formula; case; method; remark; result
ZrO₂ glass; carbon substitutional on zirconium (C_Zr), mean over sites; HSE06 hybrid DFT; "this method failed its lab check; a learned potential made the glass; the carrier often lies away from the defect"; "transition level above valence band (+1/0) 1.09 eV; transition level below conduction band (+1/0) 4.12 eV; transition level above valence band (0/-1) 4.72 eV; transition level below conduction band (0/-1) 0.48 eV; transition level above valence band (-1/-2) 3.77 eV; transition level below conduction band (-1/-2) 1.44 eV"
WO₃ glass; cobalt substitutional on tungsten (Co_W), mean over sites; HSE06 hybrid DFT; "this method failed its lab check; a learned potential made the glass"; "transition level above valence band (0/-2) 2.25 eV; transition level below conduction band (0/-2) 1.52 eV; transition level above valence band (-1/-3) 2.02 eV; transition level below conduction band (-1/-3) 1.75 eV; transition level above valence band (0/-3) 2.11 eV; transition level below conduction band (0/-3) 1.66 eV"
Si₂N₂O glass; titanium substitutional on silicon (Ti_Si), mean over sites; r2SCAN meta-GGA; "the same calculation in HSE06 failed its lab check in oxides; a learned potential made the glass"; "transition level above valence band (+1/0) -0.10 eV; transition level above valence band (0/-1) 2.49 eV; transition level above valence band (-1/-2) 3.37 eV"
Zr₂Al₂O₇ glass; phosphorus substitutional on oxygen (P_O), mean over sites; HSE06 hybrid DFT; "this method failed its lab check; a learned potential made the glass"; "transition level above valence band (+1/0) 3.96 eV; transition level below conduction band (+1/0) 1.32 eV; transition level above valence band (0/-1) 2.89 eV; transition level below conduction band (0/-1) 2.38 eV; transition level above valence band (+1/-1) 3.42 eV; transition level below conduction band (+1/-1) 1.85 eV"
Al₂HfO₅ glass; silicon substitutional on aluminum (Si_Al), mean over sites; HSE06 hybrid DFT; "this method failed its lab check; a learned potential made the glass; the carrier often lies away from the defect"; "transition level above valence band (+1/0) 4.92 eV; transition level below conduction band (+1/0) 0.82 eV"
La₂Si₂O₇ glass; oxygen monovacancy (V_O), mean over sites; HSE06 hybrid DFT; "this method failed its lab check; a learned potential made the glass"; "transition level above valence band (+2/+1) 4.66 eV; transition level below conduction band (+2/+1) 1.18 eV; transition level above valence band (+1/0) 2.82 eV; transition level below conduction band (+1/0) 3.01 eV; transition level above valence band (0/-1) 5.27 eV; transition level below conduction band (0/-1) 0.57 eV"
GeO₂ glass; iridium substitutional on germanium (Ir_Ge), mean over sites; HSE06 hybrid DFT; "this method failed its lab check; a learned potential made the glass"; "transition level above valence band (+1/0) 2.29 eV; transition level below conduction band (+1/0) 2.94 eV; transition level above valence band (0/-1) 3.84 eV; transition level below conduction band (0/-1) 1.39 eV; transition level above valence band (-1/-2) 4.68 eV; transition level below conduction band (-1/-2) 0.54 eV"
In₂O₃ glass; tungsten substitutional on indium (W_In), mean over sites; HSE06 hybrid DFT; "this method failed its lab check; a learned potential made the glass; only 2 of 5 sites gave a value"; "transition level above valence band (+3/+2) 2.46 eV; transition level below conduction band (+3/+2) -0.31 eV"
LaAlO₃ glass; interstitial nitrogen (Nᵢ), mean over sites; HSE06 hybrid DFT; "this method failed its lab check; a learned potential made the glass"; "transition level above valence band (0/-3) 2.99 eV; transition level below conduction band (0/-3) 2.28 eV"
InGaZnO₄ glass; interstitial nickel (Niᵢ), mean over sites; HSE06 hybrid DFT; "this method failed its lab check; a learned potential made the glass; only 3 of 6 sites gave a value; often metastable"; "transition level above valence band (+1/0) 3.20 eV; transition level below conduction band (+1/0) -0.45 eV"
HfSiO₄ glass; silicon-on-hafnium antisite (Si_Hf), mean over sites; HSE06 hybrid DFT; "this method failed its lab check; a learned potential made the glass; the carrier often lies away from the defect"; "transition level above valence band (+1/0) 0.76 eV; transition level below conduction band (+1/0) 5.18 eV; transition level above valence band (0/-1) 5.47 eV; transition level below conduction band (0/-1) 0.47 eV; transition level above valence band (-1/-2) 4.96 eV; transition level below conduction band (-1/-2) 0.97 eV"
HfO₂ glass; ruthenium substitutional on hafnium (Ru_Hf), mean over sites; r2SCAN meta-GGA; "the same calculation in HSE06 failed its lab check; a learned potential made the glass"; "transition level above valence band (+2/+1) 0.23 eV; transition level above valence band (+1/0) 1.37 eV; transition level above valence band (0/-1) 2.19 eV; transition level above valence band (-1/-2) 2.74 eV"
Ta₂O₅ glass; vanadium substitutional on tantalum, mean over sites; HSE06 hybrid DFT; "this method failed its lab check; a learned potential made the glass"; "transition level above valence band (+1/0) 0.79 eV; transition level below conduction band (+1/0) 4.10 eV; transition level above valence band (0/-1) 2.48 eV; transition level below conduction band (0/-1) 2.40 eV; transition level above valence band (-1/-2) 3.29 eV; transition level below conduction band (-1/-2) 1.60 eV"
Hf₂Si₂N₂O₅ glass; interstitial potassium (Kᵢ), mean over sites; r2SCAN meta-GGA; "the same calculation in HSE06 failed its lab check in oxides; a learned potential made the glass"; transition level above valence band (+1/0) 2.93 eV
La₂O₃ glass; interstitial carbon (Cᵢ), mean over sites; r2SCAN meta-GGA; "the same calculation in HSE06 failed its lab check; a learned potential made the glass"; "transition level above valence band (-1/-3) 2.71 eV; transition level above valence band (-2/-4) 2.85 eV; transition level above valence band (+2/-2) 2.71 eV; transition level above valence band (+2/-3) 2.72 eV"
Nb₂O₅ glass; gallium substitutional on niobium (Ga_Nb), mean over sites; HSE06 hybrid DFT; "this method failed its lab check; a learned potential made the glass"; "transition level above valence band (0/-1) 2.47 eV; transition level below conduction band (0/-1) 1.84 eV; transition level above valence band (-1/-2) 1.16 eV; transition level below conduction band (-1/-2) 3.15 eV; transition level above valence band (0/-2) 1.81 eV; transition level below conduction band (0/-2) 2.50 eV"